First-principles data

B2 Na1 Pd3 [P6/mmm] / r2SCAN / volume 13.4 Å³/atom
Ca2YNi [Cmcm], start: PBEsol / G0W0 from PBEsol / lifetime of electrons at 2 eV by G0W0 from PBEsol 2.9 fs / inelastic mean free path of electrons at 2 eV by G0W0 from PBEsol 0.7 nm / lifetime of holes at 2 eV by G0W0 from PBEsol 3.3 fs / inelastic mean free path of holes at 2 eV by G0W0 from PBEsol 0.6 nm / inelastic mean free path of electrons at 5 eV by G0W0 from PBEsol 0.2 nm
La5 Rh3 [Pnma] / r2SCAN / volume 27.9 Å³/atom
In1 S2 Ti1(0001) surface [P63/mmc] / r2SCAN / work function 3.62 eV
Co3 Ge3 Mn2 V1 [Pnma] / r2SCAN / bulk modulus 151 GPa
KNaAuSb [Pmmn], (021) surface / r2SCAN+rVV10 / surface energy 0.47 J/m2
Ba1 N4 Nb2 Ti1 [P4/nmm] / r2SCAN / net magnetic moment 0.00 μB/atom
Ge1 O5 Sm2 [Pnma] / r2SCAN / density 6.76 g/cm³ / energy above competing phases 15 meV/atom
ScAl18N17 [P3m1] / r2SCAN / density 3.22 g/cm³ / energy above competing phases 63 meV/atom / cohesive energy 5.69 eV/atom / states at Fermi level 0.03 per eV per atom
Ag1 Hg3 Nb1 O12 Ti3 [R-3] / r2SCAN / formation energy -2.08 eV/atom
ordered Ga0.5Al1.5Te3 [P1] / r2SCAN+rVV10 / density 4.79 g/cm³ / energy above competing phases 10 meV/atom / cohesive energy 3.41 eV/atom
ZrTiNb2O6N2 [P-1] / DD-RSH-CAM with spin-orbit coupling / computed excess of the least direct gap over the band gap by DD-RSH-CAM 0.14 eV